Calculated properties

SevenNet-0+D3(BJ) (machine-learned potential) run on tetragonal rubidium sodium cadmium selenide (RbNaCdSe2) (I-4m2, tetragonal) finished: atomic volume = 28.3 Å3/atom
PET-OMAD-S (machine-learned potential) run on hexagonal niobium titanium ruthenium carbide (NbTiRuC) (P-6m2, hexagonal) finished: atomic volume = 12.9 Å3/atom
GGA-PBEsol run on InGaS2 (P21/m), +2.4% biaxial strain in the (010) plane finished: atomic volume = 27.9 Å3/atom
r²SCAN run on rhombohedral lanthanum nickel aluminum germanide (LaNiAl4Ge2) (R-3m, rhombohedral), (0001) biaxial strain, ε = -1% finished: atomic volume = 19.2 Å3/atom
PET-MAD-S 1.6+D3(BJ) (machine-learned potential) run on GaAlO3 (R3m), at 1.5 GPa finished: atomic volume = 9.6 Å3/atom
PET-OMat-S+D3(BJ) (machine-learned potential) run on Cs4BeAs2 (R-3m) finished: atomic volume = 42.1 Å3/atom
MACE-MPA-0 (machine-learned potential) run on tetragonal AuIn3P2Se2 (P-4m2, tetragonal) finished: atomic volume = 27.6 Å3/atom
r²SCAN run on rhombohedral Hg2SeTe (R3m, rhombohedral) finished: atomic volume = 32.5 Å3/atom
HSE run on monoclinic indium aluminum antimonide (InAl4Sb5) (Cm, monoclinic) finished: atomic volume = 30.4 Å3/atom
DFT-LDA run on tetragonal B2NP (P-4m2, tetragonal) finished: atomic volume = 8.4 Å3/atom
r²SCAN run on Ta2NiAl3 (P63/mmc), at 20 GPa finished: atomic volume = 13.3 Å3/atom
HSE run on orthorhombic mercury tin selenide (HgSnSe) (Cmme, orthorhombic), at 6 gigapascals finished: atomic volume = 24.0 Å3/atom